When interstitial Au in 4H-SiC (P63mc) (4H polytype, charge +1) is calculated with r2SCAN (remark: rough, as a distortion around the defect is nearly unstable; its structure depends on the supercell's size), the Au–C stretching force constant for the nearest C atom is 23.4 eV/Å², the bond-stretching force constant between gold and its 2nd closest carbon atom is 15.4 eV/Å² and the Au–Si stretching force constant for the nearest Si atom is 22.6 eV/Å².